First-principles data

Ti2CoNiSi4 (Pm) was studied in r²SCAN+rVV10, where its formation energy equals -0.6 eV per atom.
TaFeAgO6 (P312) was studied in r2SCAN meta-GGA, where its density of states within about 0.2 eV of the Fermi level equals 0.317 states/eV per atom, its spin polarisation near the Fermi level equals 42.02 % and its largest spin moment on one atom equals 2.560 μB.
Within r2SCAN meta-GGA, MgZnSSe (P2/m) is found to have a mean distance from the Mg site to its 6 nearest neighbours of 2.635 Å.
Within rMS-RPBEl, ordered MoS0.5Se1.5 (P-1) (remark: doubtful: it includes the strain energy of another functional's geometry) is found to have a formation energy of -0.5 eV per atom.
BSe (R-3m) (under an applied pressure of 3 GPa) was studied in rev-vdW-DF2, where its mean electron effective mass equals 0.31 electron masses.
Within PBEsol+DMFT, Co2Ni3 (I4/mmm) (cell parameters taken from Rh2Ni3) is found to have a largest lasting moment of a d shell in the paramagnet of 1.496 μB, a largest instantaneous moment of a d shell of 1.835 μB and a mass enhancement of the quasiparticles of 3.948.
RuIrNi4Al2C (P4/mmm) (+1.2% uniaxial strain along [110]) was studied in DFT-LDA, where its density of states within about 0.4 eV of the Fermi level equals 0.663 states/eV per atom.
Sn3S2Se2Te2 (P-3m1) (P3m1 atomic arrangement with 17% mixed pairs) was studied in rev-vdW-DF2, where its volume equals 27 Å³ per atom.
CsTmO2 (R-3m) (cell parameters taken from RbTmO2) was studied in OFR2, where its density of states within about 0.2 eV of the Fermi level equals 1.665 states/eV per atom, its mean Fermi velocity equals 0.352 10⁵ m/s, its spin polarisation near the Fermi level equals -100 % and its largest spin moment on one atom equals 1.798 μB.
CaBiF6 (C2/m) was studied in DFT-LDA, where its density of states within about 0.2 eV of the Fermi level equals 0.560 states/eV per atom.
Within DFT-LDA, VNb2S3Se3 (P3m1) is found to have a density of states within about 0.2 eV of the Fermi level of 0.659 states/eV per atom, a spin polarisation near the Fermi level of 2.30 % and a largest spin moment on one atom of 0.724 μB.
Within HSE06+D3(BJ), SiCl2F3I (Cmce) (under an applied pressure of 0.5 GPa) is found to have a mean electron effective mass of 1.39 electron masses.
TaCo4Al5 (P4/mmm) was studied in MACE-MPA-0 (machine-learned potential), where its formation energy equals -0.5 eV per atom.
FeTe3 (P2_1/m) (cell parameters taken from TiTe3) was studied in optB88-vdW, where its density of states within about 0.2 eV of the Fermi level equals 0.743 states/eV per atom.
Li4WO5 (I4) was studied in HSE06 hybrid DFT, where its density equals 5.430 g/cm³, its mean distance to the nearest neighbour equals 1.901 Å, its lattice constant a equals 6.601 Å, its lattice constant c equals 4.093 Å and its mean distance from the Li site to its 6 nearest neighbours equals 2.122 Å.
GaAl6NAs6 (Cm) (+2.4% axial strain along [100] at fixed cross-section) was studied in DFT (PBEsol), where its energy relative to the unstrained cell equals 4.023 meV/atom and its uniaxial stress, positive in tension equals 2.622 GPa.
WOF4 (C2/c) (cell parameters taken from ReOF4) was studied in HSE06 hybrid DFT, where its calculated smallest direct gap equals 6.203 eV.
NpBr4 (I41/amd) was studied in DFT (PBEsol), where its density equals 6.214 g/cm³, its mean distance to the nearest neighbour equals 2.771 Å, its lattice constant a equals 8.672 Å, its lattice constant c equals 7.912 Å and its mean distance from the Br site to its 4 nearest neighbours equals 3.075 Å.
MgCd3Zn2Se6 (Cm) ((001) plane strained biaxially by -1.5%) was studied in AK13, where its hole mass (harmonic mean over directions) equals 0.589 m_e.
Within vdW-DF3-opt2, Au2CdSnS4 (I-42m) is found to have a volume of 24 Å³ per atom.
Within r2SCAN meta-GGA, ordered Sn0.5Ge0.5Se0.5Te0.5 (R3m) is found to have a density of 5.867 g/cm³ and a mean distance to the nearest neighbour of 2.829 Å.
PdSnF6 (R-3m) (cell parameters taken from PdPbF6) was studied in DFT (PBEsol), where its mean distance to the nearest neighbour equals 2.019 Å and its mean distance from the Sn site to its 12 nearest neighbours equals 2.708 Å.
HgMn3Se3Te (P3m1) was studied in WC (remark: not the ground state; doubtful: it includes the strain energy of another functional's geometry), where its formation energy equals -0.1 eV per atom.
SrSn3Ti4O12 (Amm2) (under an applied pressure of 12 GPa) was studied in evGW0@PBEsol, where its calculated band gap equals 2.9 eV.
Cs2PdS2 (Cmc21) (-3.6% biaxial strain in the (100) plane) was studied in HSE06 hybrid DFT, where its calculated band gap equals 2.2 eV.
Cd2InTaO6 (R3) was studied in DFT (PBEsol), where its volume equals 12 Å³ per atom.
Within DFT (PBEsol), Sn (C2/m) is found to have a density of states within about 0.2 eV of the Fermi level of 0.071 states/eV per atom.
Within DFT (PBEsol), Y3Co3In (Cmcm) is found to have a formation energy of -0.3 eV per atom.
Within PET-OMat-S (machine-learned potential), ordered Nb2MoSi1.5Ge0.5 (Amm2) is found to have a volume of 16 Å³ per atom.
Within HSE06+D3, InGa2TeSe2 (P3m1) (at 0.5 GPa) is found to have a calculated smallest direct gap of 0.932 eV.
MnPd11 (Immm) was studied in DFT (PBEsol) (remark: not the ground state), where its bulk modulus equals 196 GPa.
Within DFT (PBEsol), CuAgSc2S3Te (Cm) (remark: doubtful) is found to have a mean electron effective mass of 0.87 electron masses.